At the r2SCAN+rVV10 level, a free-standing (112) slab of tetragonal (P42/nmc) ZrO2 with 12 cation layers (Miller indices referred to a 3.6 × 3.6 × 5.2 Å cell, clean surface) (remark: the same calculation in HSE06 missed its lab check; the k-mesh can miss a band edge) shows an ionisation energy (from the bulk band edge, mean of both faces) of 7.08 eV.
At the HSE06 on r2SCAN+rVV10 geometries level, an isolated slab with 8 metal-atom layers built from bulk P21/c HfO2 in the (-101) orientation (each face with 3 O exchanged for NH per 35 Å²) (remark: not checked against measurements; sensitive to the arrangement of H; the k-mesh can miss a band edge) shows an ionisation energy (mean of both faces) of 5.29 eV, an electron affinity (mean of both faces) of 0.78 eV and a calculated band gap (counting any surface states) of 4.51 eV.
At the r2SCAN+rVV10 level, an isolated slab with 5 metal-atom layers built from bulk P21/c Hf0.5Zr0.5O2 in the (111) orientation (Hf and Zr occupying alternate planes, O adatoms in a peroxide configuration, 4 per side per 49 Å² surface cell) (remark: not checked against measurements; the k-mesh can miss a band edge) shows an ionisation energy (face with the higher vacuum level) of 7.28 eV, an ionisation energy (face with the lower vacuum level) of 7.14 eV, an electron affinity (face with the higher vacuum level) of 4.24 eV, an electron affinity (face with the lower vacuum level) of 4.09 eV and a calculated band gap (counting any surface states) of 3.05 eV.
At the r2SCAN+rVV10 level, a free-standing (110) film of 5 cation layers cut from zinc blende (F-43m) AlN (Miller indices referred to a 4.4 × 4.4 × 4.4 Å cell, clean surface) (remark: the same calculation in HSE06 missed its lab check; the k-mesh can miss a band edge) shows an ionisation energy (from the bulk band edge, mean of both faces) of 6.59 eV.